DFT results

Crystal; Space group; Case; Functional; Remark; Formation energy from the elements [eV atom⁻¹]
tetragonal Sc3IrZn2; I4/mmm; ordered I4/mmm structure with 67% unlike-atom pairs; SCAN; doubtful: it includes the strain energy of another functional's geometry; -0.75